First-principles data

monoclinic ordered AgInSe0.5S1.5 in C2, no. 5, S vacancy defect (Vac_S), on the 2b lattice site at 0, 0.25, 0.5 by HSE06 hybrid DFT (remark: further charges may be stable) → (0/2+) CTL above the VBM 0.37 eV, (0/2+) CTL below the CBM 0.97 eV
monoclinic magnesium metaphosphate in C2/c, no. 15, C at the O position (C_O), Wyckoff site 8f, x = 0.08, y = 0.11, z = 0.15 by r²SCAN with HSE06 band edges → (+/2+) CTL above the VBM 1.53 eV, (+/2+) CTL below the CBM 6.21 eV, (0/+) CTL above the VBM 2.01 eV, (0/+) CTL below the CBM 5.73 eV, (-/0) CTL above the VBM 4.03 eV, (-/0) CTL below the CBM 3.71 eV
rhombohedral KZn2BO3Cl2 in R32, no. 155, Cl vacancy defect (Vac_Cl) by HSE06 hybrid DFT → (0/+) CTL above the VBM 4.07 eV, (0/+) CTL below the CBM 1.52 eV, (-/0) CTL above the VBM 4.65 eV, (-/0) CTL below the CBM 0.94 eV
tetragonal ordered Cd0.5Zn0.5Te in P-4m2, no. 115, H at an interstitial site (H_i) by r²SCAN+rVV10 with HSE06 band edges → (-/+) CTL above the VBM 0.96 eV, (-/+) CTL below the CBM 0.86 eV